Crystal & Symmetry & Case & Functional & Remark & Result \\
\hline
a-SiC:H with 42 at.% H (modeled as Si$_{40}$C$_{44}$H$_{60}$) & - & reaction Si-H + CH3OH → Si-OCH3 + H2 of one molecule with one Si-H bond, at one 1.5 Å bond picked for a low transition state and for a low product, with the attacked Si bonded to 1 H and 3 C, and the leaving H to 1 Si & r²SCAN+rVV10 & barely checked against measurements; the glass is a bond-switching model; probably about 0.2 eV too low, to judge by coupled cluster on molecules & transition-state energy relative to the gas-phase molecule and pristine glass 1.35 eV; E$_a$ (from the molecule's lowest state next to the bond) 1.59 eV \\
TiSi$_2$ (titanium disilicide) & Cmcm, #63 & Au diffusion by exchange with a vacancy, substituting for Si, with an Si vacancy partner, cell setting a < c < b & r²SCAN & not checked against measurements; activation energies built on it missed their lab check & migration barrier within the (010) plane 1.07 eV; E$_m$ (3D), upper bound 2.39 eV; E$_{saddle}$,max (solute hops) − E$_{min}$ (solute–vacancy pair) 1.07 eV \\
boundary diffusion of O along the Σ13 (510)[001] symmetric tilt GB in body-centered cubic W & - & - & PBEsol & the same calculation in r2SCAN missed its lab check & substitutional oxygen energy relative to the most stable oxygen state there 1.92 eV; energy of O in the interstitial position above its ground-state configuration there 0.00 eV \\
formation of adsorbed 1,5-cyclooctadiene and H* from cyclo[CH$_2$CH$_2$CH$_2$CHCH$_2$CH$_2$CHCH]* on Ir(100) & - & cod: 1,5-cyclooctadiene & r²SCAN+rVV10//rev-vdW-DF2 & not checked against measurements & reaction energy for separately adsorbed reactants and products -0.64 eV \\
the gas-phase reaction Hf(N(CH3)2)3Cp + SiH(NH2)3 → HfH(N(CH3)2)3 + Si(NH2)3(cyclo[CHCHCHCHCH]) & - & second reactant: a molecular model of a hydride on nitride; surface modeled: silicon nitride & r²SCAN-D4//ωB97X-D3(BJ) & not checked against measurements & reaction enthalpy ΔH$_r$ (298 K) 145.2 kJ/mol \\
ScF3(100) at its fivefold site & - & reaction Sc* + 3 F* + 3 C2H6(g) → Sc vacancy + Sc(C2H5)3(g) + 3 HF(g) at a top Sc atom (originally bonded to 5 F), 1.62 nm² cell & r²SCAN+rVV10 & this method missed its lab check on which materials etch; includes a rearrangement of the surface; the vacancy's form may be peculiar to r2SCAN+rVV10 & overall reaction energy per atom removed 13.40 eV \\
O atom transfer from adsorbed MoO$_2$Br$_2$ to the Si-terminated Mo$_5$Si$_3$(110) surface, leaving MoOBr$_2$* & - & - & optB88-vdW//rev-vdW-DF2 & this method puts whole depositions too far uphill & reaction energy for separately adsorbed reactants and products -1.04 eV \\
bare β-Ga2O3(010) & - & band of the antisymmetric C-H stretch of CH3 bonded to N (mixed with the C-H stretch of CH3 bonded to Si; the lower in wavenumber of 2 such; 2 modes per cell) at the reacting site after the step SiMe3(NMe2) → SiMe3* + NMe2*, 1.4 nm² cell & r²SCAN+rVV10 & not checked against measurements; the product may have lower forms & per-cell infrared absorption intensity for light polarized normal to the surface 10 km/mol \\